Simulation summary

H interstitial in amorphous In-Zn-O (In:Zn = 2:1), 168-atom sample no. 5, Fermi level at the conduction band minimum, against ½H2; DFT (r2SCAN) (remark: a learned potential made the glass; not checked against measurements; the trap may ionise in a larger cell; includes a lasting rearrangement of the glass); minimum formation energy across sites in the -1 charge state (O–H configuration with two electrons trapped nearby): 0.55 eV